First-principles data

compound & system & theory & remark & zero point energy (ZPE) [eV] \\
\hline
gaseous NbF5(NMe3) & name: pentafluoro(trimethylamine)niobium & ωB97X-D3(BJ) & - & 3.723 \\
gaseous SbH2(NEt2)⁺ & doublet, cation of: (diethylamido)dihydridoantimony & ωB97X-D3(BJ) & the ion is at best metastable & 4.168 \\